Computed values

Sc2F3Br3 (R3), sheet, 2 layers / PBE+D3(BJ) (remark: doubtful) / ionization energy: 5.5 eV
Al2NP (R3m), Al_i (q = 0) center, 28-atom cell / mBJ / computed width of the largest electronic gap close to E_F: 0.672 eV / computed HOMO-LUMO energy gap ΔE_HL: 0.000 eV